As2BaZn2 in P-3m1, trigonal was studied in r²SCAN+rVV10, where its formation energy from the elements equals -0.80 eV/atom.
Within r²SCAN, kieserite-type FeSO4·H2O is found to have a formation energy from the elements of -1.35 eV/atom. When it is measured, the formation enthalpy is -297.3 kcal/mol for FeSO4(H2O) (szomolnokite).
Within r²SCAN+U, AlNaNi2O4 in Cmmm, orthorhombic is found to have a formation energy from the elements of -2.05 eV/atom.
high-temperature Cl8Na2Ti3 was studied in GGA-PBE, where its formation energy from the elements equals -1.55 eV/atom.
BiPb2Pd in Cmce, orthorhombic (non-spin-polarized) was studied in r²SCAN, where its formation energy from the elements equals -0.14 eV/atom.
FFeO3V in Cc, monoclinic was studied in r²SCAN+U, where its formation energy from the elements equals -2.26 eV/atom.
Ba2BiH in Pnma, orthorhombic was studied in r²SCAN+rVV10, where its formation energy from the elements equals -1.03 eV/atom.
Within GGA-PBE, EuPtSi3 in I4mm, tetragonal is found to have a formation energy from the elements of -0.76 eV/atom.
Within r²SCAN, VF4 in P21/c is found to have a formation energy from the elements of -3.11 eV/atom. In experiments on it, the formation enthalpy is -321 kcal/mol, or -2.78 eV/atom (298 K).
Within r²SCAN, CsReH8 in C2/m is found to have a formation energy from the elements of -0.16 eV/atom.
Within GGA-PBEsol, PrSSe in P2_1/c, monoclinic is found to have a formation energy from the elements of -1.71 eV/atom.
Within r²SCAN, Co3Mn5Sb4 in R3m, rhombohedral is found to have a formation energy from the elements of -0.16 eV/atom.